Computed values

Q: What does r2SCAN on r2SCAN+rVV10 geometries give for a surface N atom (bonded to 3 Al, and to Ti of the adsorbate; 0.2 Å above the adsorbate-free surface's top heavy atom) beside the adsorbed product of the step Ti(NMe2)4 → Ti(NMe2)3* + NMe2* on bare AlN(10-10) (coverage 1.08 per nm²) (remark: the product may have lower forms)?
A: The Bader charge on N in the ground state is -2.13 e and the Bader charge of N with the core hole (hole charge included) is -1.66 e.

Q: What does r2SCAN give for B-site C in h-boron nitride (P6₃/mmc, #194) (expt. lattice, Q = -1)?
A: The mean Bader charge on 3 N atoms at 1.5 Å from the defect centre is -1.91 e, the mean Bader charge on 6 B atoms at 2.5 Å from the defect centre is 2.20 e, the mean Bader charge on 3 N atoms at 2.9 Å from the defect centre is -2.23 e, the Bader charge on a single N atom at 3.1 Å from the defect centre is -2.22 e and the mean Bader charge on 2 B atoms at 3.3 Å from the defect centre is 2.22 e.

Task: estimate the r2SCAN on r2SCAN+rVV10 geometries result for an N atom (in C6H18N3Zr; bonded to 2 C and Zr) of the adsorbed product of the step Zr(NMe2)4 → Zr(NMe2)3* + NMe2* on clean (1̄11) face of HfO₂ in the monoclinic phase (adsorption density 0.76 nm⁻²) (remark: the product may have lower forms).
Answer: Bader charge on N in the ground state -1.30 e, Bader charge of N with the core hole (hole charge included) -1.21 e and change in adsorbate Bader electron population from the ground state to the core-hole state (overestimates electron transfer) 0.24

Q: What does r2SCAN on r2SCAN+rVV10 geometries give for an N atom (in C2CoNO3; bonded to O and Co) of the adsorbed product of the step Co(CO)3(NO) → Co(CO)2(NO)* + CO on NH₂- and NH-covered beta-phase Si₃N₄(0001) (6.0 and 6.0 per nm², respectively) (adsorption density 0.67 nm⁻²) (remark: the product may have lower forms; less sure, as electrons probably drifted into a level that the hole pulls down)?
A: The Bader charge of N with the core hole (hole charge included) is -0.30 e and the change in adsorbate Bader electron population from the ground state to the core-hole state (overestimates electron transfer) is 0.24.

Task: estimate the r2SCAN on r2SCAN+rVV10 geometries result for an N atom (bonded to 3 Si, and to Zr of the surface) of intact adsorbed trisilylamine on surface-hydroxylated m-ZrO₂(1̄11) (4.5 OH_br/nm²) (adsorption density 0.75 nm⁻²).
Answer: Bader charge on N in the ground state -2.26 e, Bader charge of N with the core hole (hole charge included) -1.72 e and change in adsorbate Bader electron population from the ground state to the core-hole state (overestimates electron transfer) 0.22

Q: What does r2SCAN on r2SCAN+rVV10 geometries give for an N atom (in NH2; bonded to 2 H, and to 2 In of the surface) of the adsorbed product of the step OH* + NH3 → NH2* + H2O on hydroxylated bixbyite In2O3(111), with 3.4 bridging OH per nm² (coverage 0.56 per nm²) (remark: the product may have lower forms)?
A: The Bader charge on N in the ground state is -1.32 e, the Bader charge of N with the core hole (hole charge included) is -1.25 e and the change in adsorbate Bader electron population from the ground state to the core-hole state (overestimates electron transfer) is 0.37.

Task: estimate the r2SCAN on r2SCAN+rVV10 geometries result for an N atom (in C9H17N2Zr; bonded to 2 C and Zr) of reacted ZrCp(NMe2)3 (split into C9H17N2Zr (on Si and Ti) and C2H6N (on Ti)) on bare C54-TiSi2(001) (coverage 0.64 per nm²) (remark: the thin slab distorts; the surface is metastable, as it has a lower form; other products may be lower).
Answer: Bader charge on N in the ground state -1.21 e, Bader charge of N with the core hole (hole charge included) -1.18 e and change in adsorbate Bader electron population from the ground state to the core-hole state (overestimates electron transfer) 0.68

Task: estimate the r2SCAN result for N bound to the W vacancy in tungsten disilicide (WSi₂) (I4/mmm, #139) (N coordinated by 4 Si).
Answer: N Bader charge -2.37 e and nitrogen atomic volume V from Bader partitioning 12.5 Å3

Q: What does r2SCAN on r2SCAN+rVV10 geometries give for an N atom (in a molecule with no bond to the surface; bonded to C and W; one of 2 alike) of intact adsorbed W(NtBu)2(NMe2)2 on α-cristobalite SiO2(101) with 4.9 single silanols per nm² (coverage 0.61 per nm²)?
A: The Bader charge on N in the ground state is -1.24 e, the Bader charge of N with the core hole (hole charge included) is -1.12 e, the change in adsorbate Bader electron population from the ground state to the core-hole state (overestimates electron transfer) is 0.07 and the max–min spread in initial-state N 1s chemical shifts among like atoms is 0.07 eV.

Task: estimate the r2SCAN result for a complex of Ga-site In and the Ga vacancy in gallium(III) nitride (GaN) (charge -3, atom: N with 2 Ga at 1.84 Å and 1 In at 2.03 Å, 2.0 Å from the defect).
Answer: ground-state Bader charge of N -1.54 e and Bader charge difference Δq of N (defective minus pristine crystal) 0.07 e